Computed values

SiH2_ads → SiH_ads + H_ads on silicon-terminated TaSi2(10-12) was studied in rev-vdW-DF2, where its Si-H distance in the transition state (breaking bond) equals 2.00 Å, its magnitude of the transition state's imaginary frequency (rigid slab) equals 387 cm-1, its net Bader charge on the adsorbate in the transition state equals -0.43 e and its zero-point correction to the forward barrier equals -0.05 eV. Within PBEsol ΔSCF on r²SCAN+rVV10 geometries, a Si atom (bonded to H and N, and to 2 Ni of the surface) of intact adsorbed SiH3(NiPr2) on clean NiAl(110) surface (surface coverage 1.08 nm⁻²) (remark: not checked against measurements; partly dissociated, with a bond stretched by over 18%) is found to have a core-level Si 2p3/2 binding-energy shift (relative to Si bonded to 3 H and N in gaseous SiH3(NiPr2), after adding the adsorbate-free surface's work function) of -1.12 eV. Within ωB97M-V//ωB97X-D3(BJ), gaseous chd (name: 1,3-cyclohexadiene) is found to have a vertical ionization energy of 8.20 eV and an adiabatic ionization energy of 7.93 eV. Within ωB97M-V//ωB97X-D3(BJ), SnF2(OH) → SnF2 + OH (gas phase) (remark: not checked against measurements) is found to have a bond dissociation energy at 0 K of 1.57 eV.